DFT results

Q: What does rev-vdW-DF2 give for MoO<sub>2</sub>Cl<sub>2</sub>* → MoOCl<sub>2</sub>* + O* on Mo(110) precovered with 6.2 O/nm² (1.12 nm² cell) (remark: the layer rearranges into a higher form than its reference, and a lower one may exist)?
A: The d(Mo–O) at the transition state for the bond being cleaved is 2.63 angstrom, the magnitude of the imaginary vibrational wavenumber at the saddle point, slab kept rigid is 76 cm-1, the q<sub>ads</sub>(TS), net Bader charge is -2.13 e and the zero-point vibrational energy correction to the forward reaction barrier is -0.02 eV.